DFT results

* La4O4SeS2 (space group Amm2): r2SCAN longitudinal piezoelectric e constant maximised over direction 0.54 C/m², maximum longitudinal piezoelectric strain constant 20.5 pC/N, largest piezoelectric shear constant d 52.5 pC/N, hydrostatic d coefficient magnitude 0.3 pC/N, maximum longitudinal piezoelectric voltage coefficient 113 mV m/N, largest squared thickness coupling factor 1.6 %
* Zn(NH3)CO3 (space group Pna2_1): r²SCAN+rVV10 and r²SCAN longitudinal piezoelectric e constant maximised over direction 0.29 C/m², maximum longitudinal piezoelectric strain constant 11.9 pC/N, largest piezoelectric shear constant d 15.4 pC/N, hydrostatic d coefficient magnitude 10.2 pC/N, maximum longitudinal piezoelectric voltage coefficient 271 mV m/N, largest squared thickness coupling factor 5.4 %
* hafnium vanadium oxide HfV2O6 (space group Cm): r²SCAN+U and HSE06 longitudinal piezoelectric e constant maximised over direction 1.65 C/m², maximum longitudinal piezoelectric strain constant 9.8 pC/N, largest piezoelectric shear constant d 15.1 pC/N, hydrostatic d coefficient magnitude 4.7 pC/N, maximum longitudinal piezoelectric voltage coefficient 35.3 mV m/N, largest squared thickness coupling factor 3.8 %
* C3H3MnNaO6 (space group P2_13): r²SCAN+U+rVV10 and HSE06 longitudinal piezoelectric e constant maximised over direction 0.10 C/m², maximum longitudinal piezoelectric strain constant 6.2 pC/N, largest piezoelectric shear constant d 10.8 pC/N, hydrostatic d coefficient magnitude 0.0 pC/N, maximum longitudinal piezoelectric voltage coefficient 168 mV m/N, largest squared thickness coupling factor 1.1 %